Calculated properties

According to r²SCAN, a (111)-oriented intermetallic ErCu₄Au surface (space group F4̄3m) (terminated by 3 Cu over Er) has an E_vac − E_F of 4.73 eV.